Computed values

| crystal | space group | system | method | ν_H | longitudinal sound velocity v_l (polycrystalline) [km s⁻¹] | speed of sound (shear waves, polycrystal) [km s⁻¹] | Debye temperature derived from elastic moduli [K] | experiment |
|---|---|---|---|---|---|---|---|---|
| cubic strontium fluoride | Fm-3m, no. 225 | pressure: 12 GPa | PBEsol | 0.360 | 5.988 | 2.803 | 389.3 | SrF2 (Fm-3m) at ambient pressure: longitudinal speed of sound = 5.208 km/s (300 K, Hill average of single-crystal elastic constants), transverse speed of sound = 2.852 km/s (260 K, Hill average of single-crystal elastic constants); SrF2 (cubic, Fm-3m) at ambient pressure: Poisson's ratio = 0.29 (293 K, polycrystal average from single-crystal data); SrF2 (fluorite, Fm-3m) at ambient pressure: Debye temperature = 374.7 K (298 K, from elastic constants, Hill average of single-crystal constants, ultrasonic pulse) |
| rock-salt LaSb | Fm-3m | - | PBEsol | 0.269 | 3.929 | 2.209 | 226.9 | Debye temperature = 211 K |
| cubic lithium sulphide | - | +2.4% (111) biaxial strain | PBEsol | 0.164 | 6.932 | 4.397 | 575.6 | - |
| TiOs | Pm-3m, no. 221 | same cell size and shape as HfOs | rev-vdW-DF2 | 0.212 | 4.521 | 2.734 | 349.7 | - |
| antiperovskite Ca3GeN | - | - | PW91 | 0.220 | 5.983 | 3.586 | 419.3 | - |
| CsCl-type SiRu | - | - | PET-OMAD-S (machine-learned potential) | 0.302 | 6.783 | 3.610 | 520.1 | - |
| vacancy-ordered double perovskite rubidium hexabromopalladate | Fm-3m, no. 225 | - | PBEsol | 0.286 | 2.273 | 1.245 | 132.2 | - |
| rock-salt rubidium bromide | - | - | PBE | 0.275 | 2.535 | 1.413 | 133.5 | Poisson's ratio = 0.296 (298 K, adiabatic, Hill average of single-crystal elastic constants, ultrasonic), longitudinal speed of sound = 2.58 km/s (298 K), transverse speed of sound = 1.382 km/s (NaCl structure, polycrystal, derived from elastic constants and density, VRH average), Debye temperature = 130 K (calorimetric, fit at T near theta/2) |
| K2S | Fm-3m | at 4 GPa | PBEsol | 0.383 | 4.798 | 2.093 | 231.0 | - |
| fluorite-type barium chloride | - | - | PBEsol | 0.328 | 3.736 | 1.892 | 200.1 | - |
| rock-salt silver(I) bromide | - | - | PBEsol | 0.406 | 3.125 | 1.245 | 148.1 | Poisson's ratio = 0.401 (isotropic-solid value), longitudinal speed of sound = 2.9 km/s, Debye temperature = 145 K (single crystal) |
| AuCu3-type ScIn3 | Pm-3m | - | PBEsol | 0.320 | 3.728 | 1.920 | 228.3 | - |